At the HSE06-D3(BJ)//r²SCAN+rVV10 level, the etch step (*Ge)2(*GeH)GeH + NF2(g) → (*Ge)2(*GeH)Ge• + NHF2(g) (NF2• taking H) on H-terminated Ge(100)-(2×1) (one H per dimer atom) (in-plane cell area of 1.28 nm²) (remark: its k-points omit Γ, so the gap may be too wide) shows a lowest unoccupied level of the slab (after the step, with any gaseous product gone, relative to vacuum) of -4.01 eV.
According to HSE06-D3(BJ)//r²SCAN+rVV10, the reaction O-H* + InMe3 → O-InMe2* + CH4 (first ligand exchange) on β-Si₃N₄(0001) terminated with 6.0 OH and 6.0 NH groups per nm² (simulation cell of area 1.50 nm²) (remark: one edge is a state of the slab's back) has a lowest unoccupied level of the slab (after the step, with any gaseous product gone, relative to vacuum) of -1.51 eV.
At the HSE06-D3(BJ)//r²SCAN+rVV10 level, the etch step (*O)SiF3 + H2O(g) → *OH + SiF3(OH)(g) (H2O breaking the last Si-O back bond; once the site has reacted with 3 HF) on bare siloxane-reconstructed α-quartz SiO₂(0001) (in-plane cell area of 1.44 nm²) (remark: one edge is a state of the slab's back) shows a lowest unoccupied level of the slab (after the step, with any gaseous product gone, relative to vacuum) of -1.90 eV.